Computed values

* SiH3OC(CH3)(CHC(CH3)(O)) on the (100) surface of iridium: rev-vdW-DF2 (remark: this method missed its lab check on binding energies; a lower, chelated state may have been missed) Gibbs free energy change on adsorption (harmonic) at 200 °C and 10 Pa -0.60 eV, Gibbs free energy change on adsorption (harmonic) at 300 °C and 10 Pa -0.28 eV, Gibbs free energy change on adsorption (harmonic) at 400 °C and 10 Pa 0.03 eV
* Rh(acac)3/Rh(100), acac: acetylacetonate: r²SCAN+rVV10//rev-vdW-DF2 (remark: the same calculation in rev-vdW-DF2 missed its lab check on binding energies) Gibbs free energy change on adsorption (harmonic) at 200 °C and 10 Pa -2.05 eV, Gibbs free energy change on adsorption (harmonic) at 300 °C and 10 Pa -1.68 eV, Gibbs free energy change on adsorption (harmonic) at 400 °C and 10 Pa -1.32 eV
* SiBr3CH3/HfSi(210) adsorption system (Si-terminated surface, crystal axes chosen so that b < c < a): r²SCAN+rVV10//rev-vdW-DF2 (remark: the same calculation in rev-vdW-DF2 missed its lab check on binding energies) Gibbs free energy change on adsorption (harmonic) at 200 °C and 10 Pa 0.38 eV, Gibbs free energy change on adsorption (harmonic) at 300 °C and 10 Pa 0.63 eV, Gibbs free energy change on adsorption (harmonic) at 400 °C and 10 Pa 0.89 eV
* Ni(acac)2 adsorbed on Al-terminated Ni2Al3(10-11), acac: acetylacetonate: r²SCAN+rVV10//rev-vdW-DF2 (remark: the same calculation in rev-vdW-DF2 missed its lab check on binding energies) Gibbs free energy change on adsorption (harmonic) at 200 °C and 10 Pa -4.26 eV, Gibbs free energy change on adsorption (harmonic) at 300 °C and 10 Pa -3.95 eV, Gibbs free energy change on adsorption (harmonic) at 400 °C and 10 Pa -3.64 eV
* Al(CH2CHCH2)I2 adsorbed on Al-terminated NiAl(100): r²SCAN+rVV10//rev-vdW-DF2 (remark: the same calculation in rev-vdW-DF2 missed its lab check on binding energies) Gibbs free energy change on adsorption (harmonic) at 200 °C and 10 Pa -2.41 eV, Gibbs free energy change on adsorption (harmonic) at 300 °C and 10 Pa -2.09 eV, Gibbs free energy change on adsorption (harmonic) at 400 °C and 10 Pa -1.78 eV
* Cu(dmap)2 adsorbed on Al/Cu-terminated θ-CuAl2(101), dmap: 1-dimethylamino-2-propoxide: optB88-vdW//rev-vdW-DF2 (remark: the same calculation in rev-vdW-DF2 missed its lab check on binding energies; a bond is so stretched that an adsorbate may be little more than its pieces; some starts fell apart, so it may be short-lived) Gibbs free energy change on adsorption (harmonic) at 200 °C and 10 Pa -2.93 eV, Gibbs free energy change on adsorption (harmonic) at 300 °C and 10 Pa -2.65 eV, Gibbs free energy change on adsorption (harmonic) at 400 °C and 10 Pa -2.37 eV
* CHCOH(ads) on RuAl(110) with Al/Ru termination: RPBE//rev-vdW-DF2 (remark: the same calculation in rev-vdW-DF2 missed its lab check on binding energies) Gibbs free energy change on adsorption (harmonic) at 200 °C and 10 Pa -1.19 eV, Gibbs free energy change on adsorption (harmonic) at 300 °C and 10 Pa -0.91 eV, Gibbs free energy change on adsorption (harmonic) at 400 °C and 10 Pa -0.63 eV
* Ni(EtCp)2 adsorbed on Ni/Si-terminated NiSi(010) (axes b < a < c): optB88-vdW//rev-vdW-DF2 (remark: the same calculation in rev-vdW-DF2 missed its lab check on binding energies) Gibbs free energy change on adsorption (harmonic) at 200 °C and 10 Pa -0.79 eV, Gibbs free energy change on adsorption (harmonic) at 300 °C and 10 Pa -0.45 eV, Gibbs free energy change on adsorption (harmonic) at 400 °C and 10 Pa -0.12 eV
* Al(N(CH3)2)2(dmap) adsorbed on Al/Cu-terminated η2-CuAl(001) (axes b < c < a), dmap: 1-dimethylamino-2-propoxide: optB88-vdW//rev-vdW-DF2 (remark: the same calculation in rev-vdW-DF2 missed its lab check on binding energies) Gibbs free energy change on adsorption (harmonic) at 200 °C and 10 Pa -1.62 eV, Gibbs free energy change on adsorption (harmonic) at 300 °C and 10 Pa -1.26 eV, Gibbs free energy change on adsorption (harmonic) at 400 °C and 10 Pa -0.90 eV
* Mo(CH2CHCH2)Cp(CO)2 adsorbed on Mo(111): r²SCAN+rVV10//rev-vdW-DF2 (remark: the same calculation in rev-vdW-DF2 missed its lab check on binding energies; some starts fell apart, so it may be short-lived) Gibbs free energy change on adsorption (harmonic) at 200 °C and 10 Pa -4.02 eV, Gibbs free energy change on adsorption (harmonic) at 300 °C and 10 Pa -3.68 eV, Gibbs free energy change on adsorption (harmonic) at 400 °C and 10 Pa -3.34 eV
* MoOBr3 on Si-terminated Mo5Si3(110): optB88-vdW//rev-vdW-DF2 (remark: the same calculation in rev-vdW-DF2 missed its lab check on binding energies) Gibbs free energy change on adsorption (harmonic) at 200 °C and 10 Pa -1.95 eV, Gibbs free energy change on adsorption (harmonic) at 300 °C and 10 Pa -1.63 eV, Gibbs free energy change on adsorption (harmonic) at 400 °C and 10 Pa -1.31 eV
* cyclo-CH(SiCl3)CHCHCHCH adsorbed on the Si/Ti-terminated Ti5Si3(0001) surface: optB88-vdW//rev-vdW-DF2 (remark: the same calculation in rev-vdW-DF2 missed its lab check on binding energies; the program warned about an electronic state) Gibbs free energy change on adsorption (harmonic) at 200 °C and 10 Pa -0.75 eV, Gibbs free energy change on adsorption (harmonic) at 300 °C and 10 Pa -0.45 eV, Gibbs free energy change on adsorption (harmonic) at 400 °C and 10 Pa -0.15 eV